DFT results

The (001) surface of Bi2O2S (space group Pnnm) (5.7 Å film) was studied in vdW-DF3-opt1, where its VBM depth below vacuum equals 5.10 eV. Within DFT-PBEsol, a (10-11)-oriented film of ZrGe2O6 (slab thickness of about 12 Å, indexed in the ordered cell, O atoms nearest the surface replaced with Se) is found to have a VBM depth below vacuum of 6.10 eV. A 2D slab of Bi5SbSe3Te6 (space group Cm) (1-layer) was studied in rVV10 (remark: doubtful), where its VBM depth below vacuum equals 5.61 eV. Within DFT-PBEsol, the (010) surface of NiWO4 (nickel(II) tungstate) (space group P2/c) (11.2 Å thick layer) (remark: not the ground state) is found to have a VBM depth below vacuum of 7.15 eV. Within rSCAN, a sheet of SnSSe is found to have a VBM depth below vacuum of 6.69 eV. Within rVV10, a sheet of Pb5S2I6 (space group C2/m) (3 layers) is found to have a VBM depth below vacuum of 5.91 eV. Within TPSS, a 2D slab of HRhS2 (space group Pmn21) (2-layer) is found to have a VBM depth below vacuum of 5.40 eV. A (001)-oriented film of GeO2 (germania) (t ≈ 10 Å, outermost O atoms replaced with S) was studied in HISS, where its VBM depth below vacuum equals 6.03 eV. The (010) surface of Mg2CdZnS4 (space group Cm) (9.9 Å film) was studied in DFT-HSE06, where its VBM depth below vacuum equals 6.90 eV. Within HSE06+D3, a 2D slab of In2Po5 (space group C2/m) (1-layer) is found to have a VBM depth below vacuum of 4.98 eV. The (010) surface of Sr5CaO6 (space group C2/m) (16.1 Å film) was studied in r2SCAN+D3(BJ), where its VBM depth below vacuum equals 3.13 eV. Sc2Zr2O7(010) (space group C2/m) (8.9 Å thick layer) was studied in rSCAN, where its VBM depth below vacuum equals 7.18 eV. Within DFT (LDA), CsMgTlCl6(11-20) (space group P312) (9.9 Å thick layer) is found to have a VBM depth below vacuum of 6.95 eV. Within r2SCAN+D3(BJ), a 2D slab of HfTeSe4 (space group P2/m) (4-layer) is found to have a VBM depth below vacuum of 5.72 eV. The (11-20) surface of BaFeO6I (space group P312) (5.2 Å film) was studied in DFT-PBEsol (remark: not the ground state; doubtful), where its VBM depth below vacuum equals 5.40 eV. A 2D slab of TiGeTe6 (space group C2/m) (2-layer) was studied in rev-vdW-DF2, where its VBM depth below vacuum equals 4.97 eV. Within MS1, SnGe4Si(100) (space group I-4m2) (6.1 Å thick hydrogen-passivated film) is found to have a VBM depth below vacuum of 4.63 eV. Within DFT-PBEsol, ordered Cd0.8Zn0.2Se0.2Te0.8(11-20) (space group R3m) (8.9 Å thick layer) is found to have a VBM depth below vacuum of 5.35 eV. Within PBEsol+D3(BJ), BaMgH4(110) (space group Cmcm) (11.8 Å thick layer) is found to have a VBM depth below vacuum of 3.23 eV. Within DFT-PBEsol, NaCd2InS4(100) (space group I-42m) (6.0 Å thick layer) is found to have a VBM depth below vacuum of 5.58 eV. Within HSEsol, the (100) surface of Sn4GeTe5 (space group I4) (14.7 Å film) (remark: doubtful: the k-mesh, or the interpolation on it, may be too coarse) is found to have a VBM depth below vacuum of 4.53 eV. A 2D slab of BiSbSe3 was studied in r2SCAN+D3(BJ) (remark: doubtful), where its VBM depth below vacuum equals 5.84 eV. The (10-11) surface of CaTiO3 (calcium titanium oxide) (space group R-3) (17.4 Å thick layer) was studied in DFT-r2SCAN, where its VBM depth below vacuum equals 5.19 eV. Within revTPSS, MgAcReO6(11-20) (space group P312) (7.9 Å thick layer) is found to have a VBM depth below vacuum of 6.33 eV.